First-principles data

According to r²SCAN, C on N's site next to Zn on Ga's site in wurtzite GaN [P63mc] has a lowest energy found relative to the nearest pair (charge -2, 3.23 Å apart) of -0.44 eV, a lowest energy found relative to the nearest pair (charge -2, 3.73 Å apart) of -0.48 eV, a lowest energy found relative to the nearest pair (charge -2, 3.74 Å apart) of -0.47 eV and a lowest energy found relative to the nearest pair (charge -2, 4.54 Å apart) of -0.50 eV.

At the r2SCAN+rVV10 with HSE06 band edges level, an Al atom occupying a Mg lattice site in ordered Mg0.25Hg0.75Te [No. 215] (in the growth that favours it most) shows a formation energy with Fermi level in mid gap of -0.21 eV.

According to r²SCAN, a random substitutional alloy of Hf0.25Ti0.75Si [No. 62] has a volume of 15 Å³ per atom.

According to PBE0, an Y atom occupying a Zr lattice site next to a N atom occupying an O lattice site in ZrSiO4 (zirconium silicate) [No. 141] (remark: N_O–Y_Zr(+4) may not be converged; the host may rearrange around N_O–Y_Zr(+1); the host may rearrange around N_O–Y_Zr(+4)) has a transition level above valence band (+4/+1) of 1.75 eV.

According to r2SCAN with HSE06 band edges, F on O's site in Ca3(PO4)2 [R-3m] (site 6c at 0 0 0.32) has a transition level above valence band (+1/-1) of 5.01 eV and a transition level below conduction band (+1/-1) of 2.48 eV.

According to r²SCAN, a neutral Eu vacancy in EuRh2P2 [No. 139] (Eu-rich) has a formation energy of 3.3 eV.

At the r2SCAN+rVV10 with HSE06 band edges level, an O atom occupying a Br lattice site in CsNb4Br11 [No. 51] (site 4j at 0.09 0.5 0.22) shows an emission width at 300 K (hole capture at charge -1) of 0.31 eV.

At the r²SCAN level, the Y3Cu3Sb4 (1 0 0) surface [No. 220] (terminated by half a layer of YCu, with 2 Sb beneath, from the bulk band edges) shows an electron affinity of 3.8 eV.

According to HSE, a K atom occupying a Ba lattice site in high-barium disilicate (site 8f at 0.16 0.45 0.44) (remark: further charges may be stable) has a transition level above valence band (0/-1) of 0.73 eV and a transition level below conduction band (0/-1) of 5.84 eV.

According to HSE, the (101) surface of Cd2GeSiP4 [I-4] (ending in half a plane of P over Cd, from the bulk band edges) has an electron affinity of 3.1 eV.

According to r2SCAN with HSE06 band edges, a Cr vacancy in Sr2CrN3 [No. 2] (in the growth that favours it most) has a formation energy with Fermi level in mid gap of 3.59 eV.

At the HSE level, a Rb vacancy in Rb2Pd3Se4 [No. 70] shows a transition level above valence band (0/-1) of 0.25 eV and a transition level below conduction band (0/-1) of 1.38 eV.